| Compound | Symmetry | Theory | Result |
|---|---|---|---|
| Y3NiGa5 | P-62m, No. 189 | r²SCAN | mean Bader basin volume (Y) 15.8 Å³; mean Bader basin volume (Ni) 17.3 Å³; mean Bader basin volume (Ga) 21.4 Å³ |
| LaY2Cu2Ga2 | R-3m | r²SCAN | formation energy -0.45 eV/atom |
| Sr3Ga2O6 | I4/mmm | GW (G0W0 from r2SCAN) | computed least direct gap 4.14 eV; quasiparticle weight at valence top 0.77; quasiparticle weight at conduction bottom 0.83; computed band gap with spin-orbit coupling 3.41 eV; computed least direct gap with spin-orbit coupling 4.13 eV |
| Ba2InBiO | P21/m, No. 11 | r2SCAN+rVV10 | electron mass (along b) 0.11 m_e; electron mass (at 16° from [10−1]) 0.15 m_e; electron mass (at 5° from [101]) 0.82 m_e |